Simulation summary

cubic NiAl(110) grown on orthorhombic GeS(100) / r2SCAN+rVV10 (remark: this method failed a lab check: work of separation) / work of separation 0.71 J/m^2
P63/mmc MgMoN2(0001) on P63/mmc BN(0001) / r2SCAN+rVV10 with HSE06 band edges / VBO (MgMoN2 − BN) 4.94 eV / CBO (MgMoN2 − BN) 0.71 eV
PtSi in contact with BP(110) / r2SCAN with HSE06 band edges (remark: this method failed a lab check: a barrier's change between two contacts on one III–V crystal; this method failed a lab check: a barrier's change between two nitrides or other such compounds on Si or Ge) / Schottky barrier Φ_n 1.44 eV / Schottky barrier Φ_p 0.51 eV
GdSi in contact with Si(001), with interfacial As / DFT-r2SCAN / interface energy per unit area 0.65 J/m^2
cubic PrN(100) grown on monoclinic Bi2Se3O10(100) / r2SCAN+rVV10 / work of separation 0.88 J/m^2 / shortest interatomic distance across the interface 1.72 angstrom / interface dipole potential -2.20 eV
P-6m2 LiPd(0001) on Pnna GeAsSe(001) / r2SCAN+rVV10 with HSE06 band edges (remark: this method failed a lab check: a barrier's change between two metals on one substrate) / Schottky barrier Φ_n 0.95 eV / Schottky barrier Φ_p 1.33 eV
HfNCl/MoxW1−xTe2 (x = 0.5) vdW heterojunction / HSE06 with r2SCAN's spin-orbit shift / calculated band gap E_g of Mo0.5W0.5Te2 1.286 eV / calculated band gap E_g of HfNCl 3.373 eV
tetragonal CuGaS2(101) covered by monoclinic ScAl3N4(010) [wurtzite (11-20)] / r2SCAN+rVV10 with HSE06 band edges / VBO (ScAl3N4 − CuGaS2) -1.48 eV / CBO (ScAl3N4 − CuGaS2) 1.38 eV